Computed values

With r²SCAN+rVV10 with HSE06 band edges, we obtain for C_Sb in In2AgSbTe2 (space group Cmc2_1, No. 36) a no. of unpaired e⁻ (charge 0) of 1 and a no. of unpaired e⁻ (charge -1) of 0.00.
Calculations on the (112) surface of BaYFe2O5 (space group P4/mmm) (ending in Fe over 2 O) with r²SCAN+U yield a μ_loc (topmost Fe atoms) of 3.12 Bohr magnetons.